Calculated properties

HSE06 run on wurtzite gallium(III) nitride, fluorine–fluorine complex (FN–FN), charge +1, spin 1/2, about C1 symmetry, nucleus: Ga with 3 N at 1.95 to 1.99 Å, with the most spin (remark: this charge is never the stable one; the isotropic part lacks core polarization) finished: Fermi contact term for ⁶⁹Ga = 1094 MHz, dipolar hyperfine coupling T(⁶⁹Ga) (A∥ = A_iso + 2T) = 49.5 MHz
HSE06 run on zinc-blende gallium(III) arsenide, sulfur–vacancy complex (SAs–VGa), charge -1, spin 1/2, about Cs symmetry, nucleus: Ga with 4 As at 2.46 to 2.50 Å, 2.47 Å from the atom with the most spin, mean of 2 alike (remark: the isotropic part lacks core polarization) finished: Fermi contact term for ⁶⁹Ga = 28.9 MHz, dipolar hyperfine coupling T(⁶⁹Ga) (A∥ = A_iso + 2T) = 11.1 MHz